Crystal; Space group; Case; experiment; Functional; Remark; E_vac − E_VBM [eV]
Ba3MgSi2O8; P-3; (10-10) surface; -; r²SCAN; -; 5.61
Mg3Se2S; I-4m2; (116) surface; -; r2SCAN+rVV10; -; 6.41
HgTe; F-43m; (110) surface; HgTe (F-43m): ionisation energy = 5.5 eV (photoelectric threshold); r2SCAN+rVV10; -; 5.02
Ir2As2TeSe; P21; (001) surface; -; r2SCAN+rVV10; -; 5.22
La2AlRhO6; P21/c; (21-1) surface; -; r²SCAN; -; 4.95
Rb2LaSb4O12F; R-3; (0001) surface; -; r2SCAN+rVV10; -; 5.56
ScAlSe3; C2/m; (20-1) surface; -; r²SCAN; -; 6.45
LiLa2CuO2Se2; P4/nmm; (104) surface; -; r²SCAN; -; 3.48
Cs3BiO3; P213; (110) surface; -; r²SCAN; -; 3.62
Th7Zr3O20; P-1; (001) surface; -; r²SCAN; -; 5.99
YInS3; Pnma; (121) surface; -; r²SCAN; -; 6.25
ScRe3N6; P6322; (0001) surface; -; r²SCAN; -; 2.17
CsGaTe2; C2/c; (010) surface; -; r2SCAN+rVV10; -; 4.47
TaVO5; Pnma; (100) surface; -; r²SCAN; -; 8.55
MgZnAs4; F222; (010) surface; -; r²SCAN; -; 4.65
UB2O6; C2/c; (001) surface; -; r2SCAN+rVV10; -; 8.29
Zn4PdO6; C2/m; (110) surface; -; r²SCAN; -; 5.99
CuSeO4; P-1; (001) surface; -; r²SCAN; -; 7.59
AcI3; P21/m; (100) surface; -; r2SCAN+rVV10; -; 6.65
rhombohedral SmAlO3; -; (10-14) surface; -; r²SCAN; 4f levels left out; 6.70
BeO; Fm-3m; (331) surface; -; r²SCAN; -; 7.49
In3AlO6; R-3; (21-34) surface; -; r²SCAN; -; 5.56
CuTcO4; Cmcm; (010) surface; -; r2SCAN+U+rVV10; -; 6.42
Al4TaN5; P3m1; (11-20) surface; -; r²SCAN; -; 4.00
ScNb3S6; P6322; (0001) surface; -; r²SCAN; -; 2.45
RbCuZrS3; Cmcm; (010) surface; -; r²SCAN; -; 1.80
Cu2As2O7; C2/c; (110) surface; -; r2SCAN+U; -; 7.64
Na2Li2Sr2CaSi2N6; Cm; (010) surface; -; r²SCAN; -; 2.25
LiBiO3; C2/m; (001) surface; -; r²SCAN; -; 7.29
LiZn2Be2AlS6; Pna21; (110) surface; -; r²SCAN; -; 6.41
BaNi2V2O8; R-3; (0001) surface; -; r2SCAN+U; -; 5.22
Sr2MgTeO6; I4/m; (101) surface; -; r²SCAN; -; 4.49